Simulation summary

formula & space group & case & theory & energy relative to the unstrained cell [meV/atom] & uniaxial stress, positive in tension [GPa] \\
\hline
ordered Mg$_{0.6}$Zn$_{0.4}$O & R-3m, no. 166 & -2% [1-100] uniaxial strain & SevenNet-l3i5 (machine-learned potential) & 2.756 & -4.524 \\